Calculated properties

aqueous [TiO(C₄H₆O₆)(H₂O)₄]²⁺ ion, distorted octahedral, singlet, ligand bound by 1 carboxyl O, protonated at alcohol O ×2 and carboxyl O ×2; ligand, in any protonation state: L-tartrate
functional: B3LYP-D4/C-PCM with no outer waters
bond length from Ti to the ligand's carboxyl O: 2.424 Å
bond length from Ti to oxo: 1.611 Å
shortest bond length from Ti to water: 2.045 Å
longest bond length from Ti to water: 2.090 Å